First-principles data

Compound & Space group & Case & Method & Distance from the Si atom to its nearest neighbour, Te (charge 0) [Å] & Displacement of the Si atom from the lattice site (charge 0) [Å] & Distance from the Si atom to its nearest neighbour, Te (charge -2) [Å] & Displacement of the Si atom from the lattice site (charge -2) [Å] \\
\hline
trigonal tellurium & P3121 & silicon at a substitutional site & r2SCAN+rVV10 & 2.57 & 0.50 & 2.65 & 0.09 \\